Calculated properties

Tl2MoO4 [Fddd] | HSE06 | calculated minimum vertical gap between the valence and conduction bands 3.90 eV
RbKPdO2 [Imm2] | HSE06 | calculated minimum vertical gap between the valence and conduction bands 3.38 eV
CoScB2O6 [#148] | HSE06 | calculated minimum vertical gap between the valence and conduction bands 4.30 eV
Ge2Sb2Se5 [#164] | HSE06 | calculated minimum vertical gap between the valence and conduction bands 0.35 eV | calculated electronic band gap Eg with SOC included 0.26 eV
hexagonal strontium nickelate | HSE06 | calculated minimum vertical gap between the valence and conduction bands 3.21 eV
CdHgBa2Te4 [#11] | HSE06 | calculated minimum vertical gap between the valence and conduction bands 1.76 eV
KPCl6 [R-3] | r2SCAN+rVV10 | calculated minimum vertical gap between the valence and conduction bands 2.31 eV
IrI2Cl [#12] | HSE06 | calculated minimum vertical gap between the valence and conduction bands 2.38 eV